Simulation summary

| compound | symmetry | theory | remark | result | experiment |
|---|---|---|---|---|---|
| Li₂HgSn intermetallic | F4̄3m, #216 | r²SCAN | - | V/N 19.3 Å3/atom | - |
| stannite-type Cu₂ZnSiTe₄ | - | DD-r²SCANH with spin-orbit coupling | - | theoretical bandgap energy 0.89 eV | band gap 1.47 eV (tetragonal) |
| lithium lanthanum nickel oxide LiLa₂NiO₅ | Ima2, #46 | r²SCAN | the crystal is unstable | O₂ release energy 1.73 eV per molecule | - |
| radium barium chloride Ra₂BaCl₆ | P6̄2m, #189 | r²SCAN+rVV10 | - | V/N 30.1 Å3/atom | - |
| Cs3TaSnAs4 | C222 | r²SCAN | - | total magnetic moment per atom 0.00 Bohr magnetons per atom | - |
| ordered Cd₀.₅Zn₀.₅S | Pna2₁, #33 | HSE06 | - | theoretical minimum direct band gap 2.73 eV | - |
| MgAuIn intermetallic | R3̄m, #166 | r²SCAN | - | V/N 22.5 Å3/atom | - |
| ordered Cs₀.₅Li₀.₅RuO₃ | P3̄1m, #162 | r²SCAN+rVV10 | - | maximum on-site magnetic moment 1.45 Bohr magnetons; magnetisation μ0M 0.00 T; energy change from FM to the most stable non-FM ordering -169 meV per magnetic atom | - |
| GdPt₉ intermetallic | R3̄m, #166 | PBE | - | V/N 17.3 Å3/atom | - |
| Li2TeCl6 | P-31m | r²SCAN | - | V/N 22.6 Å3/atom | - |
| lithium hafnium bismuth oxide LiHfBiO | P4/nmm, #129 | HSE06 | - | V/N 17.3 Å3/atom | - |
| TlBeCl4 | P-3 | r²SCAN | - | V/N 24.3 Å3/atom | - |